First-principles data

Crystal & Case & Method & Remark & Result \\
\hline
adsorbed Ta(CH3O)5 on the aluminum-terminated (110) surface of Al3Ta already bearing 7.5 CH3 per square nanometer & cell cross-section 1.86 nm^2 & r2SCAN+rVV10//rev-vdW-DF2 & the same calculation in rev-vdW-DF2 missed its lab check on clean surfaces; an adsorbed state may be short-lived; it binds differently on the clean surface & adsorption energy penalty vs. the clean surface (positive = weaker binding) 3.13 eV \\
amorphous Si3N4 with 4.3 NH2 and 4.3 NH per nm² & reaction Ru(chd)(CO)3 → Ru(chd)(CO)2* + CO (Ru(chd)(CO)3 = tricarbonyl(1,3-cyclohexadiene)ruthenium) at a full inhibitor layer of acetic acid (bound by AcOH + NH2* → C2H3O2* + NH3; 4.3 per nm²), less one molecule per cell,, 1.16 nm² cell, gas at 10 Pa & transition-state theory on ωB97M-V//r2SCAN+rVV10 & not checked against measurements; an unconfirmed saddle; its edge-sharing tetrahedra may be unusually reactive; one patch of a glass that a learned potential made; the slab has a lower form; with estimated vibrations & log10(r_net / s⁻¹) per site at 150 °C, competing reactions neglected -8.6; log10(r_net / s⁻¹) per site at 250 °C, competing reactions neglected -7.0; log10(r_net / s⁻¹) per site at 350 °C, competing reactions neglected -5.9 \\
InP (indium phosphide) & complex of carbon incorporated on the phosphorus sublattice and sulfur incorporated on the phosphorus sublattice, Cs-symmetric defect, net charge 0 & RPBE at r2SCAN's lattice & - & mean bond length d_C–In from the defect C to its 4 nearest In atoms (64-atom host supercell, 1×1×1 k-mesh) 2.229 Å \\
gaseous CoH2Cl & name: chlorodihydridocobalt & ωB97M-V//ωB97X-D3(BJ) & a ground state's spin is unsure; a species has a lower, rearranged form & E(anion//anion) − E(anion//neutral) -1.57 eV \\